{"compound": "MgFe2F6", "space_group": "Pnnm, no. 58", "method": "HSE06 hybrid DFT", "ion-clamped dielectric constant": 2.17, "refraction index": 1.47, "linear birefringence": 0.030, "below-gap reflectance": 0.037, "electronic polarizability [Å³ per formula unit]": 7.52}
{"compound": "Bi6MoO12", "space_group": "R-3, no. 148", "method": "r2SCAN meta-GGA", "ion-clamped dielectric constant": 6.58, "lattice contribution to the static dielectric constant": 70.8, "refraction index": 2.57, "linear birefringence": 0.029, "below-gap reflectance": 0.193, "electronic polarizability [Å³ per formula unit]": 45.4}
{"compound": "Lu2Mn2O7", "space_group": "Fd-3m, no. 227", "method": "r2SCAN+U and HSE06", "ion-clamped dielectric constant": 6.15, "lattice contribution to the static dielectric constant": 14.0, "refraction index": 2.48, "linear birefringence": 0.000, "below-gap reflectance": 0.181, "electronic polarizability [Å³ per formula unit]": 17.8}
{"compound": "Sm3(BO3)S3", "space_group": "P-1", "method": "HSE06 hybrid DFT", "ion-clamped dielectric constant": 5.17, "refraction index": 2.27, "linear birefringence": 0.064, "below-gap reflectance": 0.151, "electronic polarizability [Å³ per formula unit]": 24.1}